Computed values

crystal  symmetry  functional  incompressibility [GPa]
tetragonal B2AsP  P-4m2, No. 115  r2SCAN+rVV10  157
InGa3O6  Cm  r2SCAN  100
tetragonal Ru6Ag6ZnAlGe2Si2  P4mm, No. 99  PBEsol  175
Cu2HgSnTe3S  Cm  r2SCAN+rVV10  56
monoclinic AlCrV2O8  C2/m, No. 12  r2SCAN+U  167
trigonal MgAgB  P-3m1, No. 164  r2SCAN  97
cubic ordered In0.875Al0.125P  F-43m, No. 216  r2SCAN+rVV10  73
CaIn2Te3  P-3m1  r2SCAN+rVV10  44
Zn2AsP  Pca21  r2SCAN  79
In2BiAs2  P-6m2  r2SCAN+rVV10  56
cubic BaMgZn12  Fm-3c, No. 226  r2SCAN  75
orthorhombic Ra3Sn  Pnma, No. 62  r2SCAN  11
triclinic HgGaSi5As3  P1, No. 1  r2SCAN+rVV10  81
Ba4Zr(PO4)4  R-3m  r2SCAN  84
rhombohedral Ba3Y4O9  R32, No. 155  r2SCAN  109
tetragonal Be5Sb2SiTe4  P-4m2, No. 115  r2SCAN+rVV10  62
MgBe2Ti4N6  R3m  r2SCAN  251
β-Ba2TiO4  -  r2SCAN+U  70
tetragonal HgCdSnS4  I-4, No. 82  r2SCAN+rVV10  36
tetragonal HgAu2O4  I41/a, No. 88  r2SCAN+rVV10  122
rhombohedral Mg3B2  R-3m, No. 166  r2SCAN+rVV10  79
hexagonal CaTl2  P63/mmc, No. 194  r2SCAN  37
ilmenite NiTiO3  -  r2SCAN+U  201
rhombohedral Ca3La4Si4S5  R-3m, No. 166  r2SCAN  72
monoclinic Cs3GaOS2  P21/c, No. 14  r2SCAN  21
orthorhombic BaEr2PtO5  Pnma, No. 62  r2SCAN  122
tetragonal ordered Hg0.5Zn0.5Te  I-42d, No. 122  r2SCAN+rVV10  48
trigonal HfTa23C12  P3m1, No. 156  r2SCAN  268
cubic Ni6PtO8  Fm-3m, No. 225  r2SCAN+U  177
orthorhombic LaBiO2Te  Cmcm, No. 63  r2SCAN+rVV10  77
Zr3Pd  Cmcm  r2SCAN  108
hexagonal GdTa3O6  P6322, No. 182  r2SCAN  177